Calculated properties

With HSE06@PBE, we obtain for ordered Mg0.5Zn0.5Se (No. 166) a computed band gap of 1.09 eV.
Calculations on K3Cl2I (P-6m2) with r2SCAN meta-GGA yield a hole mass (harmonic mean over directions) of 1.056 m_e.